Calculated properties

compound, symmetry, system, theory, surface energy [J/m2]
Ti7LaSrRb31O32, P1, (011) facet, DFT-r2SCAN, 0.38
VCuRb2Te4, Fddd, (001) facet, r2SCAN+rVV10, 0.18
KAs, P212121, (102) facet, DFT-r2SCAN, 0.26
AlTiAu2, Fm-3m, (110) facet, DFT-r2SCAN, 1.37